Calculated properties

optB88-vdW predicts that orthorhombic Al2Fe3B2 (Cmmm, no. 65) has an electronic DOS in a window of about ±0.2 eV centered on the Fermi energy of 0.582 states/eV per atom, a spin polarization around the Fermi energy of 15.38 % and a maximum atom-resolved spin moment of 1.004 Bohr magnetons.
r²SCAN+SOC predicts that the (10-10) hexagonal Rh3W surface (P6_3/mmc, no. 194) (4.7 Å film) has an electronic DOS in a window of about ±0.2 eV centered on the Fermi energy of 1.387 states/eV per atom.
WC predicts that the (110) cubic GaAu2Mn surface (Fm-3m, no. 225) (4.5 Å film) has an electronic DOS in a window of about ±0.2 eV centered on the Fermi energy of 0.442 states/eV per atom and a maximum atom-resolved spin moment of 4.370 Bohr magnetons.
HSE06 predicts that the (001) orthorhombic MgSrGe3 surface (Cmcm, no. 63) (8.1 Å film) has an electronic DOS in a window of about ±0.2 eV centered on the Fermi energy of 0.237 states/eV per atom.
r²SCAN+SOC gives tetragonal Cu4HfY (P4/mmm, no. 123) an electronic DOS in a window of about ±0.2 eV centered on the Fermi energy of 0.388 states/eV per atom.
r²SCAN+SOC predicts that the (10-10) hexagonal InPt2Ba surface (P6_3/mmc, no. 194) (4.0 Å film) (remark: doubtful) has an electronic DOS in a window of about ±0.2 eV centered on the Fermi energy of 0.801 states/eV per atom.
PBEsol gives the (11-20) rhombohedral Al3CuNi3 surface (R3m, no. 160) (6.7 Å film) an electronic DOS in a window of about ±0.2 eV centered on the Fermi energy of 1.105 states/eV per atom.
HSE06 predicts that the (110) cubic IrGe2 surface (Fm-3m, no. 225) (16.7 Å film) has an electronic DOS in a window of about ±0.2 eV centered on the Fermi energy of 0.321 states/eV per atom.